Simulation summary

crystal & symmetry & case & theory & remark & result \\
\hline
amorphous InGaZnO4 & - & 24 Ga atoms, defect-free, quenched sample 7 & HSE06 on r2SCAN geometries & such values missed their lab check; a learned potential made the glass & mean size of the quadrupole coupling C_Q of ⁷¹Ga (over all) 15.0 MHz; mean size of the quadrupole coupling C_Q of ⁷¹Ga (over the 15 bonded to 4 O) 14.2 MHz; mean size of the quadrupole coupling C_Q of ⁷¹Ga (over the 8 bonded to 5 O) 16.6 MHz \\
amorphous SiO2 with 4.1 × 10¹⁴ Si-CH3 groups/cm² & - & etch step (*O)2Si(CH3)2 + HF(g) + HF(g) → (*O)2SiF(CH3) + CH4(g) + HF(g) (HF replacing CH3, with a second HF as the proton's relay), at the Si that starts bonded to O at 1.64, O at 1.65, C at 1.84 and C at 1.85 Å, whose 1.85 Å bond breaks, 1.45 nm² cell & HSE06-D3(BJ)//r2SCAN+rVV10 with a CCSD(T) cluster correction & not checked against measurements; one patch of a glass that a learned potential made; one site of one small amorphous model & co-adsorption energy of both molecules before reaction (negative if bound) -0.75 eV \\
zinc-blende AlAs & #216 & H in an interstitial position (H_i), in the growth that favours it most, with chemical potentials relative to the elements of -0.71 eV for H & r2SCAN with HSE06 band edges & not checked against measurements & formation energy with Fermi level at valence band top (charge +1) 1.13 eV; formation energy with Fermi level at valence band top (charge -1) 3.19 eV; formation energy with Fermi level in mid gap 2.15 eV \\
reaction Co(tmeda)(C2H5)Cl* → Co(tmeda)(C2H4)Cl* + H* on Al/Co-terminated CoAl(110) & - & tmeda: tetramethylethylenediamine & rev-vdW-DF2 & this method puts whole depositions too far uphill; the program warned about an electronic state; a pose with a barely broken bond is lower & reaction energy (each species adsorbed separately) -1.11 eV \\
a free-standing (110) film of 8 cation layers cut from polar orthorhombic (Pca21) ZrO2 & - & polar axis c, with 1 × (O added as a peroxide) on each face per 37 Å² cell & r2SCAN+rVV10 & not checked against measurements; the k-mesh can miss a band edge & electron affinity (from the bulk band edge, mean of both faces) 2.25 eV \\
OH/NH-terminated β-Si3N4(0001) (6.0 and 6.0 nm⁻², respectively) & - & ordered monolayer of the silanetriol C12H12O3Si (O-H* + R-Si(OH)3 → O-Si(OH)2R* + H2O, R = biphenyl-4-yl), 4 molecules per nm², 2 per cell & rev-vdW-DF2 & this kind of calculation missed its lab check; such changes were mostly too negative; the silanes aren't cross-linked & change in work function on coating (the step in the vacuum level, with no band bending) -2.33 eV \\
interstitial H in a non-crystalline In-Ga-Zn mixed oxide (In:Ga:Zn = 1:3:6 by moles of metal) & - & 154-atom sample no. 8 & HSE06 & a learned potential made the glass; the activation energy is too high, to judge by measurements & long-range migration barrier from the deepest site (charge +1) 1.28 eV \\
gaseous Mo(CO)2(PMe3) & - & name: dicarbonyl(trimethylphosphine)molybdenum & ωB97M-V//ωB97X-D3(BJ) & not checked against measurements & vertical ionization energy 6.74 eV; adiabatic ionization energy 6.34 eV; vertical electron affinity 0.64 eV; adiabatic electron affinity 0.69 eV; anion vertical detachment energy 0.73 eV \\
polar orthorhombic (Pca21) Hf0.5Zr0.5O2 with Al on 12.5% of the cation sites and F on 6.25% of the anion sites & - & stress-free, one quasi-random Hf14Zr14Al4O60F4 cell, single domain, axis 1 the long one and 3 along the polarization as counted from fluorite & r2SCAN+rVV10 & not checked against measurements; a more distorted form of the stress-free polar phase is lower & piezoelectric constant d33,f of a clamped film (along c) -4.55 pm/V \\
CH3CCHCCH3* → CH3CCHCCH2* + H* on Al/Rh-terminated RhAl(110) & - & - & r2SCAN+rVV10//rev-vdW-DF2 & not checked against measurements & reaction energy (each species adsorbed separately) -0.39 eV \\
Wulff-shaped particle of tetragonal (P42/nmc) HfO2 & - & bare, from bulk and surface energies alone & r2SCAN on r2SCAN+rVV10 geometries & the same calculation in r2SCAN+rVV10 missed its lab check; rough under about 2 nm & equivalent sphere diameter below which it is more stable than the monoclinic (P21/c) phase (at that phase's density) 0.92 nm \\
loss of Br⁻ from SbOBr2 on gas-phase electron attachment to leave neutral SbOBr & - & - & r2SCAN-D4//ωB97X-D3(BJ) & not checked against measurements & thermochemical threshold energy at 0 K -1.94 eV \\
the aqueous cleavage of the Si-N bond of Si(NHSiH3)2F-NHSiH3 (a cluster model of silicon nitride) by NH2O⁻ & - & 3 further explicit waters, etchant at 1 mol/L, associative path & ωB97M-V/SMD//B3LYP-D4 & this method missed its lab check; in ωB97M-V/SMD it lies below a neighboring minimum, so is no barrier from that side & Gibbs energy of the second transition state relative to the separated reactants (H transfer, 25 °C) 20.9 kJ/mol \\
AlN(10-10) with all Al on-top sites singly occupied by NH2 and all N on-top sites by H & - & band of the N-H stretch of weakly hydrogen-bonded NH bonded to three Al (2 modes per cell) at the reacting site before the step N-H* + HfCl4 → N-HfCl3* + HCl, 0.9 nm² cell & HSE06-D3(BJ) & not checked against measurements & infrared intensity (per cell, field normal to the surface) 35 km/mol \\
clean amorphous Al2O3 & - & reaction aniline → NHPh* + H* (by N-H scission), 1.11 nm² cell & r2SCAN+rVV10 & not checked against measurements; one patch of a glass that a learned potential made & reaction energy (from the separated reactants to the adsorbed products) -1.78 eV \\
gaseous Rh(NH2)2⁺ & - & singlet, cation of: diamidorhodium & ωB97M-V//ωB97X-D3(BJ) & a ground state's spin is unsure; spin-contaminated & electronic energy of the triplet relative to the singlet 0.07 eV; electronic energy of the quintet relative to the singlet 0.43 eV \\
the gas-phase reaction S(NEtMe)2 → S(NHMe)(NEtMe) + C2H4 & - & - & transition-state theory on CCSD(T)//PBE0-D3(BJ) & not checked against measurements & log10 of the high-pressure rate constant in s⁻¹ (200 °C) -18.1; log10 of the high-pressure rate constant in s⁻¹ (300 °C) -12.6; log10 of the high-pressure rate constant in s⁻¹ (400 °C) -8.7 \\
amorphous indium gallium zinc oxide with an atomic ratio of In:Ga:Zn = 1:3:2 & - & O atom (of a hydroxyl; neighbours Ga at 2.05 Å (which has 5 O), In at 2.28 Å (5 O), In at 2.34 Å (6 O); H at 0.991 Å; 0.99 Å from the defect) at interstitial H (charge +1; as a hydroxyl; nearest metals Ga at 2.4 Å, Zn at 2.6 Å, In at 2.6 Å, Ga at 2.7 Å and Zn at 2.9 Å), 1 eV broadening, energy scale calibrated to ZnO's measured peak & r2SCAN with half a core hole & not checked against measurements; a learned potential made the glass & peak cross-section of the O K-edge absorption (1st of 4 peaks) 0.84 Mb; peak cross-section of the O K-edge absorption (2nd of 4 peaks) 1.36 Mb; peak cross-section of the O K-edge absorption (3rd of 4 peaks) 1.08 Mb; peak cross-section of the O K-edge absorption (4th of 4 peaks) 0.90 Mb \\
an extra Mo atom in hydrogenated amorphous carbon (a-C:H) with 36% H & - & mean over cells' lowest sites & HSE06 on r2SCAN geometries & not checked against measurements; the glass is a bond-switching model; charge or spin leaves the guest in some cells; inside a band & transition level above valence band (+2/+1) -0.85 eV \\
the reaction Ru(tmm)(CO)3* + O* → Ru(tmm)(CO)2* + CO2* on Ru(10-15) & - & tmm: trimethylenemethane & RPBE//rev-vdW-DF2 & the path may rise further; only an estimate, as no saddle converged & activation barrier from the separately adsorbed reactants 1.41 eV \\
Si(100)-(2×1) with H-Si-Si-H surface dimers (one H per dimer atom) & - & reaction SiH3(NSi2H6) → SiH3* + NSi2H6* (opening one of the surface's Si-Si bonds), 1.18 nm² cell, gas at 10 Pa & transition-state theory on ωB97M-V//r2SCAN+rVV10 & r2SCAN+rVV10 missed its lab check on sticking probabilities; the product can fall back, so it assumes a further step that takes 1 s; with estimated vibrations & log10 of the net rate per site in s⁻¹, ignoring competing reactions (150 °C) -18.2; log10 of the net rate per site in s⁻¹, ignoring competing reactions (250 °C) -15.1; log10 of the net rate per site in s⁻¹, ignoring competing reactions (350 °C) -13.3; log10 of the net rate per site in s⁻¹, ignoring competing reactions (450 °C) -13.3 \\
adatom-bearing Cu(111) & - & reaction Cu* + 2 HCl(g) + PMe3(g) → CuCl2(PMe3)(g) + H2(g) at the added Cu atom (originally bonded to 3 Cu), 1.37 nm² cell & rev-vdW-DF2//r2SCAN+rVV10 & not checked against measurements & overall reaction energy per atom removed -1.15 eV \\
an O vacancy with added 2 Cl near the interface of amorphous Al2O3 on amorphous InGaZnO4 & - & 0.6 Å into the amorphous Al2O3 from interface 1 & HISS & one site in one model; a metastable level in HSE06; the glass itself may hold the carrier; the same calculation in HSE06 missed its lab check & transition level above valence band of amorphous InGaZnO4 (+1/0) 0.99 eV \\
RuAl & Pm-3m & He trapped at a vacancy of Ru, He next to 8 Al and 6 Ru, including the vacancy's formation, He taken from He gas, removed Ru referred to the pure element & PBEsol on rescaled r2SCAN geometries & not checked against measurements & solution energy (without zero-point energy) 3.19 eV; solution energy (with zero-point energy from r2SCAN) 3.28 eV \\
amorphous indium gallium zinc oxide with an atomic ratio of In:Ga:Zn = 3:2:1 & - & O atom (bonded to 2 In and 1 Ga; 3.80 Å from the defect) at interstitial H (charge -1; as a hydroxyl; nearest metals Zn at 2.5 Å, Ga at 2.5 Å, In at 2.7 Å, In at 2.8 Å and Ga at 3.0 Å) & LAK on r2SCAN geometries & such values missed their lab check; a learned potential made the glass; metals trap two of the electrons, and in HSE06 such forms are almost never as stable as charge +1 & quadrupole coupling C_Q of ¹⁷O 4.92 MHz \\
loss of one H atom from adsorbed CH3CH2CH3 to the surface, forming CH3CHCH3* and H*, on Si-terminated WSi2(112) in the tetragonal phase & - & - & RPBE//rev-vdW-DF2 & the reactant is unbound in this method, so this means little & activation barrier from the adsorbed reactant 1.63 eV \\
gaseous GaH3(thf) & - & name: trihydrido(tetrahydrofuran)gallium & binary-encounter-Bethe (BEB) theory on Hartree-Fock orbitals with an ωB97M-V threshold & not checked against measurements & electron-impact ionization rate coefficient (Maxwellian electrons, kT = 2 eV) 3.7e-16 m³/s; electron-impact ionization rate coefficient (Maxwellian electrons, kT = 3 eV) 2.9e-15 m³/s; electron-impact ionization rate coefficient (Maxwellian electrons, kT = 5 eV) 1.9e-14 m³/s; electron-impact ionization rate coefficient (Maxwellian electrons, kT = 10 eV) 1e-13 m³/s \\
isolated HF molecule on unsupported graphene with a V6 pore (one hexagon removed) lined by 6 N atoms in place of C & - & in its physisorption well & r2SCAN+rVV10 & - & distance of its centre of mass from the sheet's mid-plane 1.96 Å; lateral distance of its centre of mass from the defect's centre 1.01 Å; angle between the line from the molecule's F to its H and the normal that points away from the sheet 161 degrees; Bader charge of the molecule -0.04 e; shortest distance from the molecule's H to the sheet's N 1.88 Å; F-H bond length in the molecule 0.950 Å \\
excess Mg atom in non-crystalline Al2SiO5 & - & charge +2, mean over cells & r2SCAN & not checked against measurements; a learned potential made the glass; a lower path may be missing & barrier to migrate 10 Å from its lowest site 2.08 eV \\
wurtzite InN & - & O incorporated on the N sublattice (O_N), charge +1, no free-carrier scattering, averaged over directions & HSE06 (partly with r2SCAN force constants) + T-matrix and Boltzmann transport & the same calculation in r2SCAN missed its lab check on dopants that give free carriers; the defect's scattering is probably a little low & threshold defect concentration (lowering the lattice thermal conductivity at 300 K by 10%) 4.1e+19 cm⁻³; threshold defect concentration (lowering the lattice thermal conductivity at 300 K by 50%) 6.7e+20 cm⁻³ \\
NTi & #225 & - & r2SCAN & - & mean Bader charge of Ti 1.81 e; mean Bader charge of N -1.81 e \\
magnesium- and niobium-codoped wurtzite GaN, with 25% and 12.5% of cation sites occupied, respectively & - & stress-free, one quasi-random Ga30Mg12Nb6N48 cell & r2SCAN & not checked against measurements & longitudinal sound speed along c at open circuit 7.23 km/s \\